transition-state theory on HSE06-D3(BJ)//r2SCAN+rVV10 with a CCSD(T) cluster correction run on α-cristobalite SiO2(101) with 4.9 single silanols per nm², reaction O-SnCl3* + H2O → O-SnCl2(OH)* + HCl (co-reactant's ligand exchange; following O-H* + SnCl4 → O-SnCl3* + HCl; the grafted Sn is bonded to one O of the surface), 1.63 nm² cell (remark: r2SCAN+rVV10 missed its lab check on barriers; the products lie above the transition state) finished: log10 of the rate of crossing the barrier in s⁻¹ (from the gas at 1 Torr, per free site, 200 °C) = 1.4, log10 of the rate of crossing the barrier in s⁻¹ (from the gas at 1 Torr, per free site, 300 °C) = 1.4, log10 of the rate of crossing the barrier in s⁻¹ (from the gas at 1 Torr, per free site, 400 °C) = 1.4, log10 of the rate constant of crossing the barrier in s⁻¹ (from the adsorbed state, 100 °C) = -0.1, log10 of the rate constant of crossing the barrier in s⁻¹ (from the adsorbed state, 200 °C) = 2.5, log10 of the rate constant of crossing the barrier in s⁻¹ (from the adsorbed state, 300 °C) = 4.2
transition-state theory on RPBE//r2SCAN+rVV10 run on pristine InAs(110) surface, reaction N2H4 → NHNH2* + H* (dissociative adsorption), 1.57 nm² supercell (remark: r2SCAN+rVV10 missed its lab check on barriers) finished: log10 of the rate of crossing the barrier in s⁻¹ (from the gas at 1 Torr, per free site, 200 °C) = -13.2, log10 of the rate of crossing the barrier in s⁻¹ (from the gas at 1 Torr, per free site, 300 °C) = -10.7, log10 of the rate of crossing the barrier in s⁻¹ (from the gas at 1 Torr, per free site, 400 °C) = -8.9, log10 of the rate constant of crossing the barrier in s⁻¹ (from the adsorbed state, 100 °C) = -13.1, log10 of the rate constant of crossing the barrier in s⁻¹ (from the adsorbed state, 200 °C) = -7.9, log10 of the rate constant of crossing the barrier in s⁻¹ (from the adsorbed state, 300 °C) = -4.4
transition-state theory on HSE06-D3(BJ)//r2SCAN+rVV10 with a CCSD(T) cluster correction run on Ge(111), with one H on each top Ge atom, etch step (*Ge)GeH2F + HCl(g) → *GeH + GeH2ClF(g) (HCl breaking the last Ge-Ge back bond), 1.25 nm² cell (remark: r2SCAN+rVV10 missed its lab check on barriers) finished: log10 of the rate of crossing the barrier in s⁻¹ (from the gas at 1 Torr, per free site, 25 °C) = -21.8, log10 of the rate of crossing the barrier in s⁻¹ (from the gas at 1 Torr, per free site, 250 °C) = -11.3, log10 of the rate of crossing the barrier in s⁻¹ (from the gas at 1 Torr, per free site, 600 °C) = -5.6, log10 of the rate constant of crossing the barrier in s⁻¹ (from the adsorbed state, 25 °C) = -17.0, log10 of the rate constant of crossing the barrier in s⁻¹ (from the adsorbed state, 250 °C) = -4.6, log10 of the rate constant of crossing the barrier in s⁻¹ (from the adsorbed state, 600 °C) = 2.0
transition-state theory on rev-vdW-DF2//r2SCAN+rVV10 run on H-terminated Si(110) (one H per surface Si atom), etch step Br2(g) → Br (held as an anion, near the surface but with no covalent bond to it) + Br (on a further Si and its neighbour Si), with the surface's Si-Si parted (the first reaction of Br2 near the Si-Si chain bond of (*Si)(*SiH)2SiBr), cell area 1.25 nm² (remark: r2SCAN+rVV10 missed its lab check on barriers; a lower path may exist; another bond may react more easily) finished: log10 of the rate of crossing the barrier in s⁻¹ (from the gas at 1 Torr, per free site, 25 °C) = -4.3, log10 of the rate of crossing the barrier in s⁻¹ (from the gas at 1 Torr, per free site, 250 °C) = -1.6, log10 of the rate of crossing the barrier in s⁻¹ (from the gas at 1 Torr, per free site, 600 °C) = 0.0, log10 of the rate constant of crossing the barrier in s⁻¹ (from the adsorbed state, 25 °C) = 0.2, log10 of the rate constant of crossing the barrier in s⁻¹ (from the adsorbed state, 250 °C) = 5.3, log10 of the rate constant of crossing the barrier in s⁻¹ (from the adsorbed state, 600 °C) = 8.1
transition-state theory on rev-vdW-DF2//r2SCAN+rVV10 run on clean copper (111) surface, reaction N2H4 → NH2* + NH2* (dissociative adsorption), 0.88 nm² supercell (remark: r2SCAN+rVV10 missed its lab check on barriers) finished: log10 of the rate of crossing the barrier in s⁻¹ (from the gas at 1 Torr, per free site, 100 °C) = 1.8, log10 of the rate of crossing the barrier in s⁻¹ (from the gas at 1 Torr, per free site, 200 °C) = 1.9, log10 of the rate of crossing the barrier in s⁻¹ (from the gas at 1 Torr, per free site, 300 °C) = 2.0, log10 of the rate of crossing the barrier in s⁻¹ (from the gas at 1 Torr, per free site, 400 °C) = 2.1, log10 of the rate constant of crossing the barrier in s⁻¹ (from the adsorbed state, 100 °C) = 4.1, log10 of the rate constant of crossing the barrier in s⁻¹ (from the adsorbed state, 200 °C) = 6.1
transition-state theory on ωB97M-V//r2SCAN+rVV10 run on fluorinated monoclinic HfO2(-111), with 18.3 F per nm², ligand transfer F* + CCl4 → Cl* + CFCl3, which hands Cl to a top Hf atom (originally bonded to 5 F and 3 O), 1.31 nm² cell (remark: r2SCAN+rVV10 missed its lab check on barriers; a lower path may exist; the products lie above the transition state; the starting site has a lower form; the surface is metastable, as it has a lower form) finished: log10 of the rate of crossing the barrier in s⁻¹ (from the gas at 1 Torr, per free site, 150 °C) = -6.7, log10 of the rate of crossing the barrier in s⁻¹ (from the gas at 1 Torr, per free site, 250 °C) = -5.1, log10 of the rate of crossing the barrier in s⁻¹ (from the gas at 1 Torr, per free site, 350 °C) = -4.0, log10 of the rate constant of crossing the barrier in s⁻¹ (from the adsorbed state, 150 °C) = -1.2, log10 of the rate constant of crossing the barrier in s⁻¹ (from the adsorbed state, 250 °C) = 1.4, log10 of the rate constant of crossing the barrier in s⁻¹ (from the adsorbed state, 350 °C) = 3.1
transition-state theory on HSE06-D3(BJ)//r2SCAN+rVV10 run on GaAs(111)B-2×2 free of foreign adsorbates, reaction GaCl3(g) → GaCl2* + Cl* (dissociative adsorption) at two atoms of one trimer (bare As and bare As), 1.66 nm² supercell (remark: r2SCAN+rVV10 missed its lab check on barriers) finished: log10 of the rate of crossing the barrier in s⁻¹ (from the gas at 1 Torr, per free site, 400 °C) = -0.3, log10 of the rate of crossing the barrier in s⁻¹ (from the gas at 1 Torr, per free site, 550 °C) = 0.2, log10 of the rate of crossing the barrier in s⁻¹ (from the gas at 1 Torr, per free site, 700 °C) = 0.5, log10 of the rate constant of crossing the barrier in s⁻¹ (from the adsorbed state, 400 °C) = 3.0, log10 of the rate constant of crossing the barrier in s⁻¹ (from the adsorbed state, 550 °C) = 4.8, log10 of the rate constant of crossing the barrier in s⁻¹ (from the adsorbed state, 700 °C) = 6.1
transition-state theory on r2SCAN+rVV10 run on pristine TiN(100) surface, etch step CF4(g) → CF3 (on 2 Ti) + F (on 1 Ti) (CF4 breaking its C-F bond), 1.16 nm² supercell (remark: not checked against measurements) finished: log10 of the rate of crossing the barrier in s⁻¹ (from the gas at 1 Torr, per free site, 25 °C) = -7.1, log10 of the rate of crossing the barrier in s⁻¹ (from the gas at 1 Torr, per free site, 250 °C) = -2.6, log10 of the rate of crossing the barrier in s⁻¹ (from the gas at 1 Torr, per free site, 600 °C) = 0.0, log10 of the rate constant of crossing the barrier in s⁻¹ (from the adsorbed state, 25 °C) = -1.6, log10 of the rate constant of crossing the barrier in s⁻¹ (from the adsorbed state, 250 °C) = 4.7, log10 of the rate constant of crossing the barrier in s⁻¹ (from the adsorbed state, 600 °C) = 8.1
transition-state theory on r2SCAN+rVV10 run on pristine InP(110) surface, etch step CH3Cl(g) → CH3 (on 1 P) + Cl (on 1 In) (CH3Cl breaking its C-Cl bond), 1.47 nm² supercell (remark: not checked against measurements) finished: log10 of the rate of crossing the barrier in s⁻¹ (from the gas at 1 Torr, per free site, 25 °C) = 2.0, log10 of the rate of crossing the barrier in s⁻¹ (from the gas at 1 Torr, per free site, 250 °C) = 2.0, log10 of the rate of crossing the barrier in s⁻¹ (from the gas at 1 Torr, per free site, 600 °C) = 2.2, log10 of the rate constant of crossing the barrier in s⁻¹ (from the adsorbed state, 25 °C) = 3.4, log10 of the rate constant of crossing the barrier in s⁻¹ (from the adsorbed state, 250 °C) = 7.2, log10 of the rate constant of crossing the barrier in s⁻¹ (from the adsorbed state, 600 °C) = 9.2
transition-state theory on ωB97M-V//r2SCAN+rVV10 run on amorphous InGaZnO4 with 6.9 OH/nm², reaction O-H* + Si2Cl6 → O-Si(SiCl3)Cl2* + HCl (first ligand exchange; SiCl3 = trichlorosilyl), 1.16 nm² supercell (remark: r2SCAN+rVV10 missed its lab check on barriers; a barrierless path may exist; a higher saddle may lie on the way; a lower path may exist; one patch of a glass that a learned potential made) finished: log10 of the rate of crossing the barrier in s⁻¹ (from the gas at 1 Torr, per free site, 300 °C) = 4.2, log10 of the rate of crossing the barrier in s⁻¹ (from the gas at 1 Torr, per free site, 400 °C) = 3.5
transition-state theory on HSE06-D3(BJ)//r2SCAN+rVV10 with a ωB97M-V cluster correction run on β-Si3N4(0001) terminated with 6.0 NH2 and 6.0 NH groups per nm², reaction N-Ti(NH2)(NMe2)2* + NH3 → N-Ti(NH2)2(NMe2)* + HNMe2 (co-reactant's ligand exchange; following N-H* + Ti(NMe2)4 → N-Ti(NMe2)3* + HNMe2 and then N-Ti(NMe2)3* + NH3 → N-Ti(NH2)(NMe2)2* + HNMe2; the grafted Ti is bonded to one NH of the surface), cell area 1.50 nm² (remark: r2SCAN+rVV10 missed its lab check on barriers) finished: log10 of the rate of crossing the barrier in s⁻¹ (from the gas at 1 Torr, per free site, 100 °C) = -7.1, log10 of the rate of crossing the barrier in s⁻¹ (from the gas at 1 Torr, per free site, 200 °C) = -5.1, log10 of the rate of crossing the barrier in s⁻¹ (from the gas at 1 Torr, per free site, 300 °C) = -3.7, log10 of the rate of crossing the barrier in s⁻¹ (from the gas at 1 Torr, per free site, 400 °C) = -2.7, log10 of the rate constant of crossing the barrier in s⁻¹ (from the adsorbed state, 100 °C) = -0.9, log10 of the rate constant of crossing the barrier in s⁻¹ (from the adsorbed state, 200 °C) = 1.8
transition-state theory on RPBE//r2SCAN+rVV10 run on MgF2 surface with (110) orientation, ligand transfer F* + AlCl(CH3)2 → CH3* + AlFCl(CH3), which hands CH3 to a top Mg atom (originally bonded to 5 F), 1.58 nm² supercell (remark: r2SCAN+rVV10 missed its lab check on barriers; a higher saddle may lie on the way; a lower path may exist; the barrier may be largely the molecule's release from another site; the products lie above the transition state; the saddle may be that of another motion) finished: log10 of the rate of crossing the barrier in s⁻¹ (from the gas at 1 Torr, per free site, 350 °C) = -9.5, log10 of the rate constant of crossing the barrier in s⁻¹ (from the adsorbed state, 150 °C) = -9.6, log10 of the rate constant of crossing the barrier in s⁻¹ (from the adsorbed state, 250 °C) = -5.4, log10 of the rate constant of crossing the barrier in s⁻¹ (from the adsorbed state, 350 °C) = -2.6
transition-state theory on r2SCAN+rVV10 run on bare (11-20) face of AlN, reaction GeH4(g) → GeH3* + H* (dissociative adsorption; GeH3 goes to the N atom and H to the Al atom) at two bonded surface atoms (bare Al and bare N), cell area 1.07 nm² (remark: this method missed its lab check on barriers) finished: log10 of the rate of crossing the barrier in s⁻¹ (from the gas at 1 Torr, per free site, 1100 °C) = 1.9, log10 of the rate of crossing the barrier in s⁻¹ (from the gas at 1 Torr, per free site, 1350 °C) = 2.0, log10 of the rate of crossing the barrier in s⁻¹ (from the gas at 1 Torr, per free site, 1600 °C) = 2.2, log10 of the rate constant of crossing the barrier in s⁻¹ (from the adsorbed state, 1100 °C) = 9.5, log10 of the rate constant of crossing the barrier in s⁻¹ (from the adsorbed state, 1350 °C) = 9.8, log10 of the rate constant of crossing the barrier in s⁻¹ (from the adsorbed state, 1600 °C) = 10.0
transition-state theory on RPBE//r2SCAN+rVV10 run on a-Si2N2O with coverages of 1.7 nm⁻² for NH2, 3.4 nm⁻² for OH and 3.4 nm⁻² for NH, etch step (*N)(*O)2Si(OH) + H2O(g) → (*O)2Si(OH)2 + *NH (H2O breaking the Si-N back bond), surface Si with pre-reaction bonds to O of 1.62, 1.63 and 1.63 Å and to N of 1.71 Å, of which the 1.71 Å one breaks, lateral cell area 1.18 nm² (remark: r2SCAN+rVV10 missed its lab check on barriers; a higher saddle may lie on the way; its edge-sharing tetrahedra may be unusually reactive; one patch of a glass that a learned potential made; one site of one small amorphous model; the surface is metastable, as it has a lower form) finished: log10 of the rate of crossing the barrier in s⁻¹ (from the gas at 1 Torr, per free site, 250 °C) = -10.1, log10 of the rate of crossing the barrier in s⁻¹ (from the gas at 1 Torr, per free site, 600 °C) = -5.2, log10 of the rate constant of crossing the barrier in s⁻¹ (from the adsorbed state, 25 °C) = -13.3, log10 of the rate constant of crossing the barrier in s⁻¹ (from the adsorbed state, 250 °C) = -2.0, log10 of the rate constant of crossing the barrier in s⁻¹ (from the adsorbed state, 600 °C) = 4.0
transition-state theory on r2SCAN+rVV10 run on hydrogen-terminated Ge(001)-2×1 surface, reaction AsH3(g) + H* → AsH2* + H2(g) (exchange with a surface group; the two bonds swap partners) at a surface Sn atom next to Ge, 2.56 nm² supercell (remark: not checked against measurements) finished: log10 of the rate of crossing the barrier in s⁻¹ (from the gas at 1 Torr, per free site, 300 °C) = -8.5, log10 of the rate of crossing the barrier in s⁻¹ (from the gas at 1 Torr, per free site, 400 °C) = -6.7, log10 of the rate of crossing the barrier in s⁻¹ (from the gas at 1 Torr, per free site, 500 °C) = -5.5, log10 of the rate constant of crossing the barrier in s⁻¹ (from the adsorbed state, 300 °C) = -0.1
transition-state theory on rev-vdW-DF2//r2SCAN+rVV10 run on LiF(100), ligand transfer F* + NbCl5 → Cl* + NbFCl4, which hands Cl to a top Li atom (originally bonded to 5 F), 1.18 nm² cell (remark: r2SCAN+rVV10 missed its lab check on barriers; a higher saddle may lie on the way; a lower path may exist; the products lie above the transition state; this method's largest rise lies between other states) finished: log10 of the rate of crossing the barrier in s⁻¹ (from the gas at 1 Torr, per free site, 150 °C) = 2.5, log10 of the rate of crossing the barrier in s⁻¹ (from the gas at 1 Torr, per free site, 250 °C) = 2.1, log10 of the rate of crossing the barrier in s⁻¹ (from the gas at 1 Torr, per free site, 350 °C) = 1.9, log10 of the rate constant of crossing the barrier in s⁻¹ (from the adsorbed state, 150 °C) = 4.0, log10 of the rate constant of crossing the barrier in s⁻¹ (from the adsorbed state, 250 °C) = 5.7, log10 of the rate constant of crossing the barrier in s⁻¹ (from the adsorbed state, 350 °C) = 6.8